Compound & Symmetry & Theory & Remark & Energy of mixing from SnSi5Ge6 and SnSi5C6 in the Pm structure [meV/atom] \\
\hline
SnSi5Ge5C & Pm & SCAN & doubtful: it includes the strain energy of another functional's geometry & 177.1 \\